Simulation summary

compound & space group & theory & theoretical energy gap [eV] \\
\hline
Co4GeSi3 & R3 & HSEsol & 0.00 \\